Computed values

DD-r²SCAN gives interstitial Co in monoclinic HfO2 [P21/c] (net spin 1 μB at charge +2 and 2 μB at charge +1) (remark: a lower electronic state was found; such values missed their lab check) an emission width at 0 K (electron capture at charge +2) of 0.63 eV.